{"compound": "the reaction Mo((CH3)3CN)2(N(CH3)2)(NH2)* → Mo((CH3)3CN)2(HN(CH3)2)(NH)* on Mo/N-terminated β-Mo2N(001)", "method": "harmonic transition-state theory on optB88-vdW//rev-vdW-DF2", "remark": "the same calculation in rev-vdW-DF2 missed its lab check on barriers", "log10(k_rev/s⁻¹) at 300 °C": 8.7}
{"compound": "bare, unpassivated (-111) surface of the monoclinic polymorph of HfO2", "system": "F atom (in C2F3O2; bonded to C; one of 3 alike) of reacted CF3COOH (split into C2F3O2 (on Hf) and H (on O)), coverage 0.76 per nm²", "method": "PBEsol ΔSCF on r2SCAN+rVV10 geometries", "remark": "not checked against measurements; other products may be lower", "F 1s binding energy shift relative to F bonded to C in gas-phase CF3COOH [eV]": -1.38}
{"compound": "hydroxylated monoclinic ZrO2(001), with 7.5 bridging OH per nm²", "system": "recoil ejection of OH from the surface, kick along the outward normal to the group OH as a whole, which has 2 O-Zr bonds to the surface and whose O lies 0.48 Å below the highest atom, 1.07 nm² cell at 0 K, one trajectory after a recoil of 7.275 eV", "method": "r2SCAN molecular dynamics", "net spin moment inside the atomic spheres of the OH at 6.06 fs [μ_B]": 0.00, "net spin moment inside the atomic spheres of the OH at 12.74 fs [μ_B]": 0.00, "net spin moment inside the atomic spheres of the OH at 20.37 fs [μ_B]": 0.00, "net spin moment inside the atomic spheres of the OH at 27.59 fs [μ_B]": 0.00, "net spin moment inside the atomic spheres of the OH at 38.09 fs [μ_B]": 0.00, "net spin moment inside the atomic spheres of the OH at 49.99 fs [μ_B]": 0.29}
{"compound": "sublimation 1/2 Ir2(cod)2Cl2(s) → IrC8ClH12(g)", "system": "molecular crystal, space group Pbca, 8 formula units per primitive cell", "method": "r2SCAN+rVV10//rev-vdW-DF2", "remark": "the same calculation in rev-vdW-DF2 missed its lab check on differences between like compounds", "static sublimation energy without vibrational contributions [kJ/mol]": 203.3, "approximate solid-to-gas enthalpy change at 298 K (static energy change − 2RT) [kJ/mol]": 198.4}